amorphous SiO2 with 4.1 OH per nm², reaction [C4H10O3P]* + Ru(dmbd)(CO)3 → [C4H10O3P]Ru(dmbd)(CO)2* + CO (Ru(dmbd)(CO)3 = tricarbonyl(2,3-dimethylbutadiene)ruthenium) at a full inhibitor layer of butylphosphonic acid (bound by BuPO3H2 + OH* → PC4H10O3* + H2O; 3.4 per nm²), 1.45 nm² cell
functional: r²SCAN+rVV10
remark: not checked against measurements; an unconfirmed saddle; one patch of a glass that a learned potential made; the slab has a lower form
ΔE‡ relative to the separated reactants: 0.82 eV
ETS − EIS, with the adsorbed state as initial state (IS): 1.56 eV